elementary step ScHBr2* → ScBr2* + H* at the Al/Sc-terminated (111) surface of Al3Sc | rev-vdW-DF2 | Sc-H distance in the transition state (breaking bond) 2.76 Å | magnitude of the transition state's imaginary frequency (rigid slab) 415 cm-1 | net Bader charge on the adsorbate in the transition state -0.75 e | zero-point correction to the forward barrier -0.03 eV